compound	symmetry	case	theory	remark	result
Co-Mo compound Co₅Mo₃	P4/mmm	-	PBEsol	doubtful: it relaxed to a cell whose proportions differ from the given one's by over 8%	density of states within about 0.4 eV of the Fermi level 1.158 states/eV per atom; largest spin moment on one atom 1.221 μB
niobium tungsten molybdenum sulfide NbWMoS₆	P3m1	-1.5% [11-20] uniaxial strain	r²SCAN+D3(BJ)	-	mean transverse strain 0.327 %